Formula & Case & Functional & Remark & ΔE$_{B}$(O 1s, initial state) with respect to the pristine-film O average [eV] & ΔE$_{B}$(O 1s, initial state) with respect to the same site in the defect-free cell [eV] \\
\hline
amorphous InGaZnO4 of low density (5.24 g/cm³) & O atom (bonded to 1 In and 2 Ga; 3.54 Å from the defect) at an O vacancy holding one H (charge +1; as H on metal; the missing O was bonded to 1 In and 2 Zn; nearest metals In at 1.9 Å, Zn at 2.2 Å, Zn at 2.3 Å, Zn at 3.3 Å and In at 4.1 Å) & DFT-r2SCAN & not checked against measurements; a learned potential made the glass; includes a lasting rearrangement of the glass; without the cell's charged background, about 0.2 eV higher per unit of positive charge; with the core hole its sign may differ & 0.71 & 0.24 \\